amorphous InGaZnO4 (cooled at 3 K/ps), In atom (bonded to 6 O; 3.11 Å from the defect) at an O vacancy holding two H (charge 0; as two H on metals; the missing O was bonded to 2 In and 1 Ga; nearest metals Ga at 1.9 Å, In at 2.0 Å, In at 2.5 Å, Zn at 3.1 Å and Ga at 3.4 Å) by r2SCAN (remark: not checked against measurements; a learned potential made the glass; with the core hole its sign may differ) -> In 1s binding energy shift without final-state effects, relative to the In average in the defect-free film -0.25 eV, initial-state ΔBE(In 1s) vs. the same atom without the defect -0.08 eV